Simulation summary

We ran r2SCAN meta-GGA on an O atom (bonded to 1 In, 1 Ga and 2 Zn; 2.96 Å from the defect) at interstitial H (charge -1; as a hydroxyl; nearest metals Zn at 2.5 Å, In at 2.7 Å, Zn at 2.7 Å, Ga at 3.0 Å and Zn at 3.2 Å) in a-InGaZnO4 at a low density of 5.24 g/cm³ (remark: not checked against measurements; a learned potential made the glass; metals trap two of the electrons, and in HSE06 such forms are almost never as stable as charge +1; includes a lasting rearrangement of the glass; without the cell's charged background, about 0.2 eV higher per unit of positive charge; with the core hole its sign may differ) and found that its initial-state ΔBE(O 1s) vs. the O mean in the defect-free film is 0.33 eV and its initial-state contribution to the O 1s binding energy shift, referenced to the same atom with no defect present is -0.17 eV.